First-principles data

Calculations on MgZnSc₃SbS₈ (#160) (temperature: 300, bands: hse06, doping: 20) with Boltzmann transport at a constant relaxation time (r2SCAN's bands fitted to HSE06's, without spin-orbit coupling) yield a constant-relaxation-time thermoelectric power for 10²⁰ holes/cm³ at 300 K of 225 μV K⁻¹, a p-type conductivity mass at 300 K and a doping level of 10²⁰ cm⁻³ of 0.72 m_e, a p-type Fermi surface complexity factor Nv*K* at 10²⁰ cm⁻³ and 300 K of 6.6, a p-type PF_max (300 K, τ = 10 fs) of 21.4 μW/(cm K²), a maximum p-type power factor along the best axis at 300 K (τ = 10 fs) of 45.5 μW/(cm K²) and a best-to-worst-axis S²σ ratio at 300 K, at the hole concentration that maximizes the best-axis S²σ of 4.8. Calculations on ZrMoTeSeS₂ (#164) (temperature: 300, bands: hse06, doping: 20) with Boltzmann transport at a constant relaxation time (r2SCAN's bands fitted to HSE06's, with spin-orbit coupling) yield a constant-relaxation-time thermoelectric power for 10²⁰ holes/cm³ at 300 K of 111 μV K⁻¹, a p-type conductivity mass at 300 K and a doping level of 10²⁰ cm⁻³ of 1.31 m_e, a p-type Fermi surface complexity factor Nv*K* at 10²⁰ cm⁻³ and 300 K of 0.5, a p-type PF_max (300 K, τ = 10 fs) of 2.6 μW/(cm K²), a maximum p-type power factor along the best axis at 300 K (τ = 10 fs) of 3.8 μW/(cm K²) and a best-to-worst-axis S²σ ratio at 300 K, at the hole concentration that maximizes the best-axis S²σ of 20.5. With Boltzmann transport at a constant relaxation time (r2SCAN's bands fitted to HSE06's, with spin-orbit coupling), we obtain for Li₂LaScCd₂Sb₄ (#164) (temperature: 300, bands: hse06, doping: 20) a constant-relaxation-time thermoelectric power for 10²⁰ holes/cm³ at 300 K of 61 μV K⁻¹, a p-type conductivity mass at 300 K and a doping level of 10²⁰ cm⁻³ of 0.42 m_e, a p-type Fermi surface complexity factor Nv*K* at 10²⁰ cm⁻³ and 300 K of 1.1, a p-type PF_max (300 K, τ = 10 fs) of 1.7 μW/(cm K²), a maximum p-type power factor along the best axis at 300 K (τ = 10 fs) of 2.9 μW/(cm K²) and a best-to-worst-axis S²σ ratio at 300 K, at the hole concentration that maximizes the best-axis S²σ of 1.3. Calculations on Cu2HgSnTe4 (I-42m) (temperature: 300, bands: hse06, doping: 20) with Boltzmann transport at a constant relaxation time (r2SCAN's bands fitted to HSE06's, with spin-orbit coupling) yield a constant-relaxation-time thermoelectric power for 10²⁰ holes/cm³ at 300 K of 86 μV K⁻¹, a p-type conductivity mass at 300 K and a doping level of 10²⁰ cm⁻³ of 0.46 m_e, a p-type Fermi surface complexity factor Nv*K* at 10²⁰ cm⁻³ and 300 K of 1.7, a p-type PF_max (300 K, τ = 10 fs) of 4.6 μW/(cm K²), a maximum p-type power factor along the best axis at 300 K (τ = 10 fs) of 5.3 μW/(cm K²) and a best-to-worst-axis S²σ ratio at 300 K, at the hole concentration that maximizes the best-axis S²σ of 1.3. With Boltzmann transport at a constant relaxation time (r2SCAN's bands fitted to HSE06's, with spin-orbit coupling), we obtain for SbS (#164) a constant-relaxation-time thermoelectric power for 10²⁰ holes/cm³ at 300 K of 100 μV K⁻¹, an n-type power factor anisotropy at 300 K (best-axis peak over worst-axis value at the same doping) of 1000, a complexity factor Nv*K* at an electron doping level of 10²⁰ cm⁻³ and T = 300 K of 1.0 and a p-type Fermi surface complexity factor Nv*K* at 10²⁰ cm⁻³ and 300 K of 2.1.